DFT results

## Re diffusion along the symmetrical [1-10] tilt boundary (Σ = 3, (112) boundary plane) in body-centred cubic Mo
RPBE results
remark: the same calculation in r2SCAN missed its lab check
Re_Mo–V_Mo pair migration barrier along [1-10]: 1.48 eV
Re_Mo–V_Mo pair migration barrier along [11-1]: 1.30 eV